Simulation summary

According to rVV10, a neutral missing Fe atom in FeOBr in P2/c (24 atoms/cell) has a net spin magnetization integrated over the cell of 1.996 μB and a maximum local spin moment of 3.454 μB.